First-principles data

loss of one I atom from adsorbed SiI3OH to the surface, forming SiI2OH* and I*, on Si-terminated WSi2(112) in the tetragonal phase
functional: rev-vdW-DF2
Si-I distance in the transition state (breaking bond): 2.70 Å
magnitude of the transition state's imaginary frequency (rigid slab): 41 cm-1
net Bader charge on the adsorbate in the transition state: -0.24 e
zero-point correction to the forward barrier: -0.03 eV

first intermediate in the aqueous cleavage of the Si-N bond of Si(NHSiH3)2(OH)-NHSiH3 (a cluster model of silicon nitride) by HF with HCl, 3 further explicit waters, etchant at 1 mol/L, its parts already together, associative path; at this point: adduct
functional: ωB97M-V/SMD//B3LYP-D4
Si-N Wiberg bond order (bond to the leaving group): 0.69
intrinsic atomic orbital charge on the central Si: 1.80 e
intrinsic atomic orbital charge on the leaving N: -1.14 e
Si-F Wiberg bond order (new bond): 0.47

amorphous Ga2O3, O atom (neighbours Ga at 1.87 Å (which has 3 O), Ga at 1.87 Å (4 O), Ga at 1.94 Å (5 O); 2.42 Å from the defect) at an O vacancy (charge 0; the missing O was bonded to 3 Ga; nearest metals Ga at 1.3 Å, Ga at 1.7 Å, Ga at 3.0 Å, Ga at 3.2 Å and Ga at 3.3 Å)
functional: r2SCAN with a full core hole
remark: such values missed their lab check; a learned potential made the glass; includes a lasting rearrangement of the glass
shift of the onset of the O K-edge absorption (relative to the same atom without the defect): -0.05 eV
shift of the centroid of the O K-edge absorption (relative to the same atom without the defect): -0.25 eV

a-InGaZnO4 (low density, 4.75 g/cc), O atom (bonded to 1 Ga and 2 Zn; 3.81 Å from the defect) at interstitial H (charge -1; as a hydroxyl; nearest metals Zn at 2.5 Å, In at 2.6 Å, Zn at 2.6 Å, In at 3.0 Å and Zn at 3.0 Å)
functional: LAK on r2SCAN geometries
remark: such values missed their lab check; a learned potential made the glass; it may ionize in a larger cell; metals trap two of the electrons, and in HSE06 such forms are almost never as stable as charge +1
quadrupole coupling C_Q of ¹⁷O: 4.77 MHz

zincite (zinc oxide), manganese dopant on a zinc site (Mn_{Zn}), charge +2, spin 3/2, about Cs symmetry, nucleus: Zn with 4 O at 1.93 to 2.15 Å, 3.27 Å from the atom with the most spin
functional: r2SCAN on HSE06 geometries
remark: the isotropic part lacks core polarization
isotropic ⁶⁷Zn hyperfine coupling a: 1.94 MHz
axial ⁶⁷Zn hyperfine coupling b (A∥ = a + 2b): 0.21 MHz

V_O defect in the vicinity of the interface between HfO2/SiO2 and Si0.75Ge0.25(001) coherently strained to Si, 1.2 Å into the amorphous SiO2 from interface 1, the upper (001) face of Si0.75Ge0.25 against SiO2, total charge +1, reaction: among the atoms of Si-H-Si, a step that breaks Si-H and forms O-H
functional: r2SCAN + transition-state theory with a kT/h prefactor
remark: one path at one site in one model; a more direct path may be much lower; the products have a lower arrangement; not checked against measurements
log10 of the zero-point-corrected reverse rate per second (at 125 °C): 1.5
log10 of the zero-point-corrected reverse rate per second (at 400 °C): 6.4

Mo(CO)4 on the Si-terminated (110) surface of Mo3Si
functional: rev-vdW-DF2
remark: some starts fell apart, so it may be short-lived
shortest bond from adsorbate Mo to surface Si: 2.74 Å
shortest bond from adsorbate Mo to surface Mo: 2.89 Å
longest Mo-C bond length within the adsorbate: 2.04 Å
C-O bond length within the adsorbate: 1.16 Å

bare monoclinic HfO2(001), surface Hf atom (bonded to 4 O, and to O of the adsorbate; 0.8 Å below the adsorbate-free surface's top heavy atom) beside intact adsorbed MoO2Cl2, coverage 0.95 per nm²
functional: PBEsol ΔSCF on r2SCAN+rVV10 geometries
remark: its lab check passed, but had no case like this; the surface is metastable, as it has a lower form; partly dissociated, with a bond stretched by over 18%; its calibration, in a metal, may not carry over; at best metastable, as a reacted form is lower; a bond of the surface opens; less sure for a transition metal in a compound
core-level Hf 4f7/2 binding energy (from the vacuum level of the adsorbate-free surface, calibrated to one measured line): 21.65 eV

NO-covered Hf/N-terminated HfN(100), periodic surface cell of 1.03 square nanometres
functional: rev-vdW-DF2
remark: not checked against measurements; the surface itself rearranges
mean adsorption energy per adsorbate (negative if bound) (5.8 per nm²): -2.66 eV
mean adsorption energy per adsorbate (negative if bound) (6.8 per nm²): -2.52 eV

bare Cu(111), HfCl4 adsorbed on a full inhibitor layer of 3-hexyne (bound by hexyne → C6H9* + ½ H2; 2.7 per nm²), 1.48 nm² cell, gas at 10 Pa
functional: transition-state theory on rev-vdW-DF2//r2SCAN+rVV10
remark: not checked against measurements; the inhibitors move aside, over an unknown barrier; with estimated vibrations
log10 of the equilibrium fractional coverage by the intact molecule, ignoring reactions (250 °C): -7.1

(011) twin grain boundary in MnP-type NiSi decorated with interstitial H atoms, number of solute atoms per unit GB area = 3.01 nm⁻²
functional: r2SCAN + Landauer transport
remark: this method missed its lab check on pure metals' clean boundaries; may not be converged
specific resistance added to the clean boundary's: 0.1 fΩ m²
specific resistance: 1.93 fΩ m²
mean electron reflection probability: 52.1 %
Landauer conductance per area: 0.2695 ×10¹⁵ S/m²

a-Ta2O5 at a surface coverage of 4.7 OH/nm², reaction O-H* + HfCp(NMe2)3 → O-Hf(C5H5)(NMe2)2* + HNMe2 (first ligand exchange), computational cell spanning 1.27 nm^2
functional: RPBE//r2SCAN+rVV10
remark: r2SCAN+rVV10 missed its lab check on barriers; no saddle was found; one patch of a glass that a learned potential made; the barrier from the intact adsorbed state is unknown
overall barrier (largest rise from any state to a later one, desorption included): 0.00 eV

a-Si3N4 with an areal density of 4.3 per nm² for NH2 and 4.3 per nm² for NH, reaction Mo(CO)6 → MoC6O6(NH2)* (in which the surface's Si-N bond parts, with what it took from the surface in brackets) at a full inhibitor layer of 1,2,4-triazole (bound by triazole + NH2* → C2H2N3* + NH3; 3.4 per nm²), less one molecule per cell,, 1.16 nm² periodic slab model
functional: optB88-vdW//r2SCAN+rVV10
remark: not checked against measurements; its edge-sharing tetrahedra may be unusually reactive; one patch of a glass that a learned potential made; the slab has a lower form
transition-state energy (relative to the separated reactants): 1.26 eV
activation barrier (from the adsorbed state): 2.13 eV
shift of the transition-state energy by the inhibitor (inhibited less uninhibited surface, each at its best site): 0.35 eV
reaction energy (from the separated reactants to the adsorbed products): -0.43 eV

transition state of the gas-phase oxidative addition Ir(acac) + SiH2Cl2 → Ir(SiH2Cl)(acac)Cl, singlet path; acac: acetylacetonate
functional: ωB97X-D3(BJ)
Si-Cl distance (breaking bond): 2.08 Å
Si-Cl Mayer bond order (breaking bond): 1.01
Ir-Si distance (forming bond): 3.30 Å
Ir-Si Mayer bond order (forming bond): 0.09
Ir-Cl distance (forming bond): 2.36 Å
Ir-Cl Mayer bond order (forming bond): 0.45

methylated amorphous SiO2 (a model of SiOCH), with 2.8 Si-CH3 and 1.4 OH per nm², reaction O-H* + HfI4 → O-HfI3* + HI, 1.45 nm² cell
functional: HSE06-D3(BJ)//r2SCAN+rVV10
remark: not checked against measurements; one patch of a glass that a learned potential made; the slab may have a lower form
reaction energy (from the separated reactants to the adsorbed products): -1.09 eV
reaction energy (from the separated reactants to the separated products): -0.56 eV
reaction energy (from the separated reactants to the separated products, with the surface annealed): -0.79 eV
desorption energy of the gaseous product: 0.53 eV

orthorhombic PdF4 (palladium tetrafluoride) (Fdd2)
functional: optB88-vdW//rev-vdW-DF2
remark: not checked against measurements; counts from a falsely ferromagnetic state of an element
harmonic enthalpy of formation at 298 K (from solid Pd and F2 gas at 1 bar): -1.298 eV/atom

P21/c ZrO2 with 6.25% of the cations replaced by Gd and 6.25% by Nb, fully relaxed, single Zr28Gd2Nb2O64 SQS
functional: DFT-r2SCAN
mean static permittivity (at fixed strain): 21.2
lowest principal static permittivity (at fixed strain): 17.1
middle principal static permittivity (at fixed strain): 22.4
highest principal static permittivity (at fixed strain): 24.2

wurtzite gallium nitride, pair made of a magnesium dopant on a gallium site and a vacant nitrogen site (Mg_{Ga}–Va_{N}), charge 0, atom: Ga with 3 N at 1.95 Å, 1.9 Å from the defect
functional: r2SCAN ΔSCF
remark: such values missed their lab check, which had only other elements
core-level Ga 2p binding-energy shift (relative to the perfect crystal): 0.23 eV
initial-state part of the Ga 2p shift (relative to the perfect crystal): 0.59 eV
final-state (screening) part of the Ga 2p shift (relative to the perfect crystal): -0.36 eV

In-Ga-Zn oxide (amorphous, 5:1:6 metal atomic ratio), O vacancy holding two H (charge +1; as two H on metals; the missing O was bonded to 2 In and 1 Ga; nearest metals Ga at 1.7 Å, In at 2.1 Å, Zn at 3.1 Å, In at 3.3 Å and Zn at 3.3 Å)
functional: DFT-HSE06
remark: not checked against measurements; a learned potential made the glass; the structure isn't a minimum in HSE06
energy relative to the mean of the two neighbouring charge states (positive if this form is never stable): 1.75 eV

Hf0.5Zr0.5O2:Ba (Pca2₁, 3.12% cation-site substitution, 1.56% of O sites vacant for charge balance), stress-free cell, one SQS of composition Zr16Hf15BaO63, uniform +P to -P reversal, polar ↔ spacer layers
functional: DFT-r2SCAN
remark: the same calculation in r2SCAN+rVV10 missed its lab check; real films switch at far lower fields
intrinsic coercive field from the path's steepest slope (forward): 11.5 MV/cm
intrinsic coercive field from the path's steepest slope (backward): 10.5 MV/cm

sapphire (alumina), pair made of a silicon dopant on an aluminum site and a vacant oxygen site (Si_{Al}–Va_{O}), charge state -1
functional: DFT-r2SCAN
Bader charge of O (mean over 2 atoms 2.0 Å from the defect's centre): -1.67 e
Bader charge of Al (one atom 2.3 Å from the defect's centre): 2.44 e
Bader charge of O (mean over 2 atoms 2.5 Å from the defect's centre): -1.64 e
Bader charge of Al (one atom 2.5 Å from the defect's centre): 2.37 e
Bader charge of Al (one atom 2.8 Å from the defect's centre): 2.49 e
Bader charge of O (one atom 2.9 Å from the defect's centre): -1.70 e

cubic CaF2 (calcium fluoride) (Fm-3m), fluorite lattice, pulled along [111], free to deform laterally and in shear
functional: HSE06 on r2SCAN geometries
remark: the same calculation in r2SCAN missed its lab check; in r2SCAN an instability sets in before the peak
ideal tensile strength (estimated at r2SCAN's peak strain): 5.56 GPa

gaseous Ca(O2CH)⁻, singlet, anion of: (formato)calcium
functional: ωB97X-D3(BJ)
zero-point energy: 0.614 eV
lowest harmonic wavenumber: 179 cm-1
highest harmonic wavenumber: 2940 cm-1

one Mo atom on free-standing monolayer 1H-MoSe2 with a vacancy of one Mo and all its six Se neighbours, in its most strongly bound position
functional: r2SCAN+rVV10
distance from the sheet's mid-plane: 0.32 Å
Bader charge of Mo: 0.79 e
Hirshfeld moment of Mo: 0.00 μB
net spin moment: 2 μB
shortest Mo-Se distance: 2.56 Å
shortest Mo-Mo distance: 2.64 Å